We ran DFT (PBEsol) on Ni3Fe2Mn (P4/nmm, no. 129) and found that its net magnetization is 1.39 μ_B/atom.
When a (11-20)-oriented Co7Fe surface (P-6m2, no. 187) (d_slab = 4.9 Å) is calculated with DFT (PBEsol), the net magnetization is 1.90 μ_B/atom.
We ran r2SCAN meta-GGA on AuAg3Ti3 (Cmcm, no. 63) (remark: doubtful: the cells may be in different spin or electronic states, so their differences needn't come from the stated change) and found that its net magnetization is 0.10 μ_B/atom.
When a (001)-oriented γ-MnO2 surface (C2/m, no. 12) (d_slab = 6.0 Å) is calculated with DFT-LDA (remark: not the ground state), the net magnetization is 1.00 μ_B/atom.